## hydroxylated m-ZrO2(-111) with 4.5 nm⁻² bridging OH, after O-H* + MoOF4 → O-MoOF3* + HF, H2 adsorbed, surface cell area 1.33 nm²
r2SCAN+rVV10 results
remark: includes a rearrangement of the surface
closest H···Zr contact, H of the molecule to Zr of the surface: 2.50 Å
net Bader charge on the adsorbed molecule: 0.01 e